Simulation summary

compound; symmetry; method; result; experiment
SrPdAuIn2 intermetallic; P4/nmm, tetragonal; r2SCAN; "In 5p PDOS per atom integrated over occupied states 2.3; barycentre of the filled part of the In 5p band referenced to the Fermi energy -2.67 eV"; -
Li2Pb9(P4O13)2(P2O7)2; P-1, triclinic; r2SCAN; "average Bader volume of Li 3.2 Å³; average Bader volume of Pb 21.6 Å³; average Bader volume of P 2.9 Å³; average Bader volume of O 15.6 Å³"; -
C9H12N4S2; Fdd2; r²SCAN+rVV10; "electron effective mass for density of states calculations 4.2 m₀; electron effective density of states (Nc) at 300 K 2.2e+20 per cm³; gap to the next-higher conduction band 0.00 eV; hole mass 2.2 m₀; valence-band density-of-states effective mass 2.3 m₀; effective DOS N_v (T = 300 K) 8.9e+19 per cm³"; -
LiTaO3 (lithium tantalum oxide); P4mm, tetragonal; r2SCAN; "B/G ratio 2.02; longitudinal elastic wave velocity (v_l) 6.39 km/s; transverse wave speed c_T 3.49 km/s; mean sound velocity v_m 3.89 km/s; characteristic Debye temperature Θ 501 K; minimum lattice contribution to the thermal conductivity 1.4 W m-1 K-1"; LiTaO3 (R3c): longitudinal speed of sound = 6.16 km/s, transverse speed of sound = 3.6 km/s, Debye temperature = 452 K (diffraction, tantalum-rich crystal, X-ray Debye-Waller factor)
Sr2InPuO6 (strontium indium plutonium oxide); P21/c, monoclinic; r2SCAN; μ_0M_s 0.24 T; -
KBiPo2; R-3m; r²SCAN+rVV10; mean atomic volume 38.9 Å3/atom; -
LaMg5 intermetallic; P6/mmm, hexagonal; r2SCAN; "La 5d contribution to N(E_F) in states per eV per La atom 1.31; La 4f contribution to N(E_F) in states per eV per La atom 0.10"; -
HfTa3Ga2; Fmm2; r2SCAN; "bare conduction-electron plasma energy E_p 3.67 eV; lowest of the three principal unscreened plasma energies 2.82 eV; lowest bulk plasmon energy 19.11 eV; solar absorptance of an opaque sample 45 %; fraction of daylight transmitted by a 10-nm-thick film 22 %; width of the photon-energy range with hyperbolic dispersion 0.00 eV"; -
Ba5Pd2Ag; I4/mcm; r2SCAN; "average Bader volume of Ba 35.3 Å³; average Bader volume of Pd 36.1 Å³; average Bader volume of Ag 51.7 Å³"; -
La3Pd3Ga intermetallic; C2/m, monoclinic; r2SCAN; density of states at the Fermi energy 0.78 per eV per atom; -
Sc3Hf3TaN8; R-3m; HSE06; calculated band gap with SOC 0.00 eV; -
Ca2Ru2C3 (calcium ruthenium carbide); P21/c, monoclinic; r2SCAN; "Re ε_r at 633 nm wavelength 5.9; absorptive part ε_2 of the complex permittivity for 633 nm light 18"; -